Simulation summary

K₂Ba₃Hf₂O₅ClF₅ (P4mm, #99) by r²SCAN+rVV10 → m*_DOS,e 0.57 m_e, hole density-of-states effective mass 1.29 m_e, smallest vertical gap to the next band up among states near the conduction band edge 0.11 eV, effective electron mass m_n* in the direction of lowest mass 0.36 m_e, energy of the lowest opposite-spin conduction state above the conduction band minimum 0.00 eV, interband spacing to the next-higher band at the electron band edge 0.18 eV